First-principles data

Compound & Case & Functional & Remark & Result \\
\hline
heavily tantalum-doped β-Ga2O3 (C2/m) with dopants occupying 4.17% of the gallium sites (1.6×10²¹ atoms/cm³) & uncharged dopants in a regular array, each next to 6 oxygen atoms, r2SCAN lattice as before doping, mirror-only site symmetry, SOC ignored & HSE06 on r2SCAN geometries & not checked against measurements; unreliable, as the coarse k-mesh may polarize the carriers falsely & exchange splitting of the valence band maximum (minority minus majority spin) 0.000 eV; CBM exchange splitting ΔEex (minority − majority) -0.028 eV \\
ZnO (P63mc) with Mo on 6.25% of the Zn sites (2.6×10²¹ cm⁻³) & periodic array of neutral dopants, at the undoped r2SCAN lattice, site symmetry m, no spin-orbit coupling & HSE06 on r2SCAN geometries & not checked against measurements; another form is close in energy, and other methods may prefer it; unreliable, as the coarse k-mesh may polarize the carriers falsely & exchange splitting of the valence band maximum (minority minus majority spin) 0.026 eV \\